First-principles data

LaRu$_2$In$_2$B in No. 123 by hybrid DFT (HSE06) (remark: without LO-TO splitting) => top zone-centre optical mode 461 1/cm
AsTaO$_4$ in No. 88 by HISS => mean atomic volume 10.9 Å^3/atom
TiAgAl$_2$ in No. 187 by PET-OMAD-S (machine-learned potential) => formation energy per atom -0.22 eV atom⁻¹
Ir$_2$PdAl$_3$ in No. 123, on the lattice of Ir2PdGa3 by WC => calculated band-gap energy 0.00 eV
ZrNbCN in No. 11 by PET-OMat-S (machine-learned potential) (remark: without LO-TO splitting) => top zone-centre optical mode 637 1/cm
Pb$_4$CdS$_5$ in No. 87 by DFT (r2SCAN) => mean atomic volume 25.5 Å^3/atom
HfSn$_2$S$_3$Se$_3$ in No. 156 by TM => hole effective mass m$_h$* harmonically averaged over directions 0.338 m₀
TaZr$_2$SiC$_4$ in No. 156, at 4.5 GPa by hybrid DFT (HSE06) => minimum optical phonon frequency ω$_{min}$ at the Γ point (imaginary modes negative) 68.52 1/cm